Computed values

ordered Sc2Se0.5Te2.5 (Cm, no. 8), 4 GPa by HSE06 hybrid DFT => calculated Eg 0.69 eV
Ru2NiSi6 (Immm), on the lattice of Co2NiSi6 by DFT (PBE) => density of electronic states g(E) within roughly 0.2 eV on either side of the Fermi level 0.316 states/eV per atom
Ge4SSe2Te (Pm, no. 6), 22% unlike-species pairs, Pm ordering by rev-vdW-DF2 => average volume per atom 24.1 A^3/atom
molybdenum(IV) telluride, two-dimensional crystal, in-plane strain: +1.2%, biaxial by DFT (PBEsol) => lowest ω_opt(Γ) (< 0 if imaginary) 117.3 cm^-1
Ge2Sb2S5 (Cm, no. 8) by DFT (PBEsol) => ΔHf -0.25 eV atom⁻¹
MnAu (Pm-3m), on the lattice of MnZn by DFT-LDA => largest on-site spin moment 3.091 μ_B [experiment: unstrained MnAu (phase not stated): ordered moment 4.6 μB (for Mn, neutron diffraction)]
PbGeSi2O8 (C2/m, no. 12) by DFT-LDA => calculated minimum direct band gap 1.297 eV
ordered Ga0.375Al0.625N (Pm, no. 6) by DFT (PBEsol) (remark: without LO-TO splitting) => ω_max(Γ) 785 cm^-1
YCd3 (Fm-3m, no. 225) by rev-vdW-DF2 => elastic tensor component C44 35.57 GPa, Poisson's ratio from the Hill-averaged bulk and shear moduli 0.333, aggregate compressional wave velocity VP 3.399 km/s, shear sound speed (polycrystalline) 1.701 km/s, ΘD (elastic) 200.1 K
YCuOS (Pmm2, no. 25), 20 GPa by DFT (PBE) => average volume per atom 14.8 A^3/atom
B3NP2 (Imm2, no. 44) by PET-OMAD-S (machine-learned potential) => ΔHf -0.44 eV atom⁻¹
ordered AlP0.5As0.5 (P3m1, no. 156) by PET-MAD-S 1.6 (machine-learned potential) => Voigt–Reuss–Hill shear modulus 43.95 GPa, Young's modulus E in the Hill approximation 110.2 GPa, elastic tensor component C11 139.5 GPa, elastic tensor component C12 50.34 GPa, elastic tensor component C13 32.28 GPa, elastic tensor component C33 160.8 GPa
Li4TiO4 (Cmcm), +0.5% uniaxial strain along [001] by PBE+U (remark: doubtful: the k-points may have missed a band edge, or a crossing of bands) => effective mass of electrons 2.22 m_e
NbCrN2 (P4/mmm) by DFT (PBEsol) => net spin moment 0.58 μB/atom
LaTeCl (P4/nmm, no. 129), -1.2% [110] uniaxial strain by r2SCAN meta-GGA => directional harmonic mean hole mass ⟨1/mh*⟩⁻¹ 0.815 m_e, strain-induced change in total energy 1.330 meV/atom, uniaxial stress σ (positive in tension) -1.195 GPa
AgHgAsO3 (Cc, no. 9) by r2SCAN meta-GGA => ΔHf -0.69 eV atom⁻¹
BiNb2SbS4 (P-3m1, no. 164), +1% biaxial strain parallel to (0001) by DFT (PBE) => strain-induced change in total energy 2.342 meV/atom, average in-plane normal stress (+ tensile, − compressive) 1.882 GPa
NiSc2SnO6 (P-6m2, no. 187) by DFT (PBEsol) => ΔHf -2.34 eV atom⁻¹
AgCu2Sn (F-43m, no. 216) by rev-vdW-DF2 => density of electronic states g(E) within roughly 0.2 eV on either side of the Fermi level 0.235 states/eV per atom, mean Fermi speed 11.22 10⁵ m/s
Al3Ga2P3As2 (R3m) by PET-OMat-S (machine-learned potential) => Voigt–Reuss–Hill shear modulus 44.23 GPa, Young's modulus E in the Hill approximation 110.3 GPa, elastic tensor component C11 139.2 GPa, elastic tensor component C12 43.49 GPa, elastic tensor component C13 34.45 GPa, elastic tensor component C33 150.1 GPa
KZnLaH6 (P3m1), +1.5% shear strain between [0001] and [1-100] by DFT (PBE) => calculated minimum direct band gap 1.732 eV
Sb2Se3, sheet by DFT (PBE) => calculated minimum direct band gap 0.907 eV
beta-trigermanium tetranitride by DFT (PBE) => lattice parameter along the a axis 8.129 Å, unit-cell parameter c 3.114 Å, mass density 5.104 g/cm3, average nearest-neighbor distance 1.854 Å, minimum distance from N to its nearest neighbors 1.852 Å, largest N–ligand distance in the first coordination shell 1.865 Å [experiment: a = 8.028, c = 3.077 Å (β); Ge3N4 (hexagonal): density 5.25 g/cm³ (powder, 298 K)]
ZrV3O8 (C2/m), -3% uniaxial strain along [010], other dimensions held by DFT (PBEsol) => density of electronic states g(E) within roughly 0.4 eV on either side of the Fermi level 0.501 states/eV per atom, spin polarisation near the Fermi level 80.45 %, largest on-site spin moment 0.983 μ_B, strain-induced change in total energy 13.10 meV/atom, uniaxial stress σ (positive in tension) -13.61 GPa